DFT results

Mg3V2O8 (magnesium orthovanadate) in No. 166; PBEsol; C44 66.46 GPa; VRH Poisson's ratio 0.269; isotropic aggregate V_P 7.639 km/s; aggregate shear-wave velocity V_S 4.291 km/s; θ_D from elastic constants 640.0 K
CoCu2 in No. 187; PBEsol; D(E) averaged from about 0.2 eV below to about 0.2 eV above E_F 0.791 states/eV per atom; spin polarization around the Fermi energy -55.89 %; maximum local spin moment 1.560 μ_B
Ag2HgBr2I2 in No. 5, Zn substituting for Ag (ZnAg) (site 1 of 2), 1 of 10 replaced; HSE06; computed largest eigenvalue gap in the neighborhood of the Fermi level 2.035 eV; computed energy separation between the highest filled and lowest empty states 0.000 eV
β-Si3N4 in P63/m, Au substituting for Si, 1 in 18; WC; total magnetic moment per cell 1 μ_B; maximum local spin moment 0.196 μ_B
YbNi2Si2 in No. 69; r²SCAN+SOC; D(E) averaged from about 0.4 eV below to about 0.4 eV above E_F 0.590 states/eV per atom
MgScAu2Si2 in No. 187, neutral Au-on-Sc antisite defect (AuSc), 24-atom supercell, elemental reference states; r2SCAN; E_form 3.32 eV
SnAu2F8, two-dimensional structure; r2SCAN; conduction band minimum below the vacuum level 7.23 eV
ZrMnGe in No. 62, (010) slab, 7.4 Å thick; rev-vdW-DF2; magnetic moment 0.68 Bohr magnetons per atom
BaMgBi2O5 in Immm; HSE06; volume 14.8 Å³ per atom
IrCu, film, in (100) orientation,, ~11 Å slab cut parallel to the {111} planes of the cubic parent structure; TASK; computed energy band gap 0.00 eV
Al6PAs3Sb2 in Pm, neutral Li interstitial, 24-atom cell, from the pure elements; r2SCAN; E_form 0.46 eV
Ca2Cu2CoO2S2 in No. 139; MACE-MPA-0 (machine-learned potential) (remark: doubtful: it relaxed to a cell whose proportions differ from the given one's by over 8%); volume 14.6 Å³ per atom
CaCu3S3 in No. 148; r²SCAN+SOC; D(E) averaged from about 0.4 eV below to about 0.4 eV above E_F 0.633 states/eV per atom
RhNiP in P-62m, (10-10) surface, 5.1 Å film; optB88-vdW; computed energy band gap 0.00 eV
W5Mo3 in No. 25, neutral Mo vacancy (VMo) (next to 2 Mo and 6 W), 32-atom cell, W-rich growth conditions; BEEF-vdW (remark: doubtful: it includes the strain energy of another functional's geometry); E_form 3.33 eV
YAgCuIn in No. 216; LDA (remark: doubtful: it includes the strain energy of another functional's geometry); E_f -0.36 eV per atom
SnZnS2 in No. 8, two-dimensional structure, 2-layer; rev-vdW-DF2 (remark: doubtful); conduction band minimum below the vacuum level 4.38 eV
Ag15In4Sn in No. 123, neutral In vacancy (VIn) (site 2 of 2), 40-atom simulation cell; r²SCAN+rVV10; D(E) averaged from about 0.4 eV below to about 0.4 eV above E_F 0.290 states/eV per atom
Sc3N2 in No. 164; r2SCAN; D(E) averaged from about 0.4 eV below to about 0.4 eV above E_F 0.357 states/eV per atom
Sc5RhAu4 in No. 123; r2SCAN; E_f -0.90 eV per atom
CuAg3Cd2Si2S4Te4 in C2; PBEsol; E_mix (ref. Cu2CdSiS2Te2 and Ag2CdSiS2Te2, both Fmm2) 3.083 meV/atom
Pt6Ag5 in No. 12, (100) slab, 7.4 Å thick; r2SCAN; D(E) averaged from about 0.2 eV below to about 0.2 eV above E_F 0.869 states/eV per atom
Ti5MnIr6 in No. 71, neutral Mn-on-Ir antisite defect (MnIr) (13-fold site), 24-atom simulation cell; HISS; D(E) averaged from about 0.4 eV below to about 0.4 eV above E_F 0.281 states/eV per atom; spin polarization around the Fermi energy 2.61 %; total magnetic moment per cell 6.325 μ_B; maximum local spin moment 4.181 μ_B
MgZrZn2, film, in (110) orientation,, about 12 Å thick, with lithium in place of the outermost magnesium; HSE12s; D(E) averaged from about 0.2 eV below to about 0.2 eV above E_F 0.510 states/eV per atom